According to r2SCAN+rVV10, triclinic CsHg2PuCl8 (P-1, #2) has a total magnetic moment per atom of 0.4 μ_B/atom. At the r2SCAN level, monoclinic Cr2Mn4Ga3N3 (C2/c, #15) shows a maximum integrated spin magnetization within an atomic sphere of 3.23 μB and a min E(other magnetic orders) − min E(altermagnetic orders) of -120 meV per magnetic atom. According to r2SCAN, ZrCu2Zn9 (I41/amd) has a formation energy of -0.2 eV/atom. According to r2SCAN+U, K3NiF6 (I4/m) has a 3p orbital population per K atom (occupied states) of 6.0, a band center ε_3p − E_VBM of occupied K states of -10.83 eV, a 3d orbital population per Ni atom (occupied states) of 7.9, a band center ε_3d − E_VBM of occupied Ni states of -3.16 eV, a 2p orbital population per F atom (occupied states) of 5.7 and a band center ε_2p − E_VBM of occupied F states of -2.41 eV. At the r2SCAN level, orthorhombic V4Mn3Ir (Pmmm, #47) shows a D(EF) with spin-orbit interaction of 0.63 per eV per atom and a cohesive energy Ec including the spin-orbit interaction of 4.62 eV/atom. According to r2SCAN, SrNiIn2 (Cmcm) has a CIELAB lightness L* of 82, a CIELAB a* (+ red, − green) of 0.00, a b* value of 5 and a chroma C* of 5. At the r2SCAN+rVV10 level, tetragonal In2SeS2 (I4_1md, #109) shows a conduction-band effective mass parallel to the ab plane of 0.28 m_e and an electron effective mass along the c axis of 0.29 m_e. At the r2SCAN level, hexagonal Nb4ZnSnC2 (P-6m2, #187) shows a Drude plasma frequency of 3.92 eV, a r.m.s. Fermi speed of 4.21 ×10⁵ m/s, a ρ0λ product of 14.6 ×10⁻¹⁶ Ω m², a minimum plasma frequency of 3.22 eV, a maximum plasma frequency of 4.23 eV and a resistivity scaling figure of merit ρλ for the best axis of 13.5 ×10⁻¹⁶ Ω m².